Computed values

baddeleyite-type HfO2, Cu in an interstitial position neighboring a S-for-O substitution, charge +2, spin 1/2, on the O site with 3 Hf at a mean 2.08 Å, about C1 symmetry, nucleus: Cu with 3 O at 1.91 to 1.95 Å, 1 S at 2.25 Å and 2 Hf at 2.60 to 2.61 Å, part of the defect and with the most spin; hybrid DFT (HSE06) (remark: transition-metal guests' couplings missed their lab check; much of the isotropic part may be the PAW potential's error; the orbital term is left out, and may be large); ⁶³Cu A-tensor eigenvalue with the smallest absolute value: -105 MHz; intermediate-magnitude principal value of the ⁶³Cu hyperfine tensor: -179 MHz; largest-magnitude principal value of the ⁶³Cu hyperfine tensor: -831 MHz; core-polarization contribution to the isotropic hyperfine coupling constant of ⁶³Cu: -170 MHz